compound	case	method	reacting Co-C distance at the transition state [angstrom]	reacting Co-Cu distance at the transition state [angstrom]	reacting C-Cu distance at the transition state [angstrom]
clean Cu(111)	reaction CoCp(CO)2 → Co(C5H5)(CO)* + CO* (CoCp(CO)2 = dicarbonyl(cyclopentadienyl)cobalt) at a full inhibitor layer of aniline (bound by aniline → C6H6N* + ½ H2; 5.4 per nm²), less one molecule per cell,, 1.48 nm² cell	r²SCAN+rVV10	2.92	2.56	1.84